crystal & symmetry & case & theory & remark & result \\
\hline
gaseous HfI4 & - & N$_2$ bath gas at 100 Pa, reactant at 10 Pa & unimolecular rate theory on CCSD(T)//PBE0-D3(BJ) & the same calculation in ωB97M-V missed its lab check on main-group rates & log10 of the upper limit to the total single-step unimolecular decomposition rate in s⁻¹ at 100 °C -32.7; log10 of the upper limit to the total single-step unimolecular decomposition rate in s⁻¹ at 200 °C -22.4; log10 of the upper limit to the total single-step unimolecular decomposition rate in s⁻¹ at 300 °C -15.9; log10 of the upper limit to the total single-step unimolecular decomposition rate in s⁻¹ at 400 °C -11.5 \\
gas-phase dissociative electron attachment e⁻ + SiHMe → SiMe + H⁻ & - & - & r2SCAN-D4//ωB97X-D3(BJ) & not checked against measurements & reaction threshold energy from thermochemistry at 0 K 2.40 eV \\
RuCpEt(CO)2 adsorbed on β-Si3N4(0001) with 6.0 NH2 and 6.0 NH per nm² & - & adsorbed as the whole molecule, 0.67 per square nanometre & r2SCAN+rVV10 & - & shortest non-bonded adsorbate C to surface H distance 2.44 angstrom; largest adsorption-induced change in C-C bond length 0.020 angstrom; largest Ru-C bond length change, adsorbed minus free molecule -0.010 angstrom \\
(42-63) twin grain boundary in hcp ruthenium & - & - & PBEsol + Landauer transport & the same calculation in r2SCAN missed its lab check & specific resistance 0.782 fΩ m²; 1 − T̄ (T̄ = mean electron transmission probability) 54.8 %; conductance per area from the Landauer formula 0.7007 ×10¹⁵ S/m² \\
monoclinic (P21/c) HfO$_2$ with Y on 12.5% and Ti on 6.25% of cation sites and compensating vacancies on 3.12% of O sites & - & fully relaxed, single Hf$_{26}$Y$_4$Ti$_2$O$_{62}$ SQS & r2SCAN+rVV10 & - & mean static k value at fixed strain 18.1; minimum principal static dielectric constant (clamped, constant strain) 14.7; intermediate principal static dielectric constant at constant strain 18.7; largest eigenvalue of the static dielectric tensor at fixed strain 20.8 \\
TaCr$_2$ & P6$_3$/mmc & geometry optimized at the r²SCAN level & HSE06 + Boltzmann transport with a constant relaxation time & the same calculation in r2SCAN missed its lab check on Hall coefficients for a constant mean free path; the mean Hall coefficient's sign depends on the scattering that is assumed & 295 K ordinary Hall coeff. (low field, B along a, − for electrons, + for holes) 0.287 ×10⁻¹⁰ m³/C; low-field ordinary Hall coefficient R$_H$ at 295 K for B ∥ c 4.32 ×10⁻¹⁰ m³/C; orientationally averaged weak-field ordinary Hall coefficient at 295 K 1.63 ×10⁻¹⁰ m³/C \\
Mg/Ti co-substituted wurtzite GaN with cation-site fractions of 8.33% Mg and 8.33% Ti & - & fully relaxed, single Ga$_{40}$Mg$_4$Ti$_4$N$_{48}$ SQS, single domain & DFT-LDA & the same calculation in r2SCAN+rVV10 missed its lab check & d$_{33}$ 4.3 pm/V; d$_{31}$ -2.0 pm/V; d$_{15}$ -3.3 pm/V; effective piezoelectric coefficient d33,f of a clamped film along c 3.06 pm/V \\
the gas-phase reaction TiCl3Br → TiCl3 + Br & - & - & PBE0-D3(BJ) & - & DH_298 (bond dissociation enthalpy) 302.8 kJ mol⁻¹; reaction entropy at 298 K and 1 bar 136 J/(mol K) \\